Calculated properties

Calculations on a Si atom (in Cl5H5HfN3Si2; bonded to 2 N, 2 Cl and Si) of the adsorbed product of the step Hf-N-H* + Si2Cl6 → Hf-N-Si(SiCl3)Cl2* + HCl (earlier: HfCl4 binds at N-H and loses Cl as HCl, then NH3 replaces the grafted group's Cl with NH2, releasing HCl (three times); SiCl3 = trichlorosilyl) on β-Si3N4(0001) surface with 6.0 NH2 and 6.0 NH groups per nm² (coverage 0.67 per nm²) with r²SCAN on r²SCAN+rVV10 geometries (remark: the product may have lower forms) yield a Bader charge of Si (ground state) of 2.66 e, a Bader charge of Si (with the core hole, counting its charge) of 1.71 e and an adsorbate's gain of Bader electrons with the core hole (which overstates the charge transfer) of 0.15.